First-principles data

According to rVV10, a sheet of MgGeF₄ (P1) (1 layer) has a nearest-neighbor distance averaged over all atoms of 1.914 Å, an out-of-plane distance between the outermost atoms of 4.816 Å, a unit-cell parameter a of 4.825 Å and a b-axis length of 5.665 Å.

According to DFT (r2SCAN), Ga₃In₂AsSb₄(112̄0) (R3m) (4.4 Å film) has a nearest-neighbor distance averaged over all atoms of 2.589 Å, a film thickness t from the outermost nuclear positions of 3.125 Å and a minimum interatomic distance of 2.422 Å.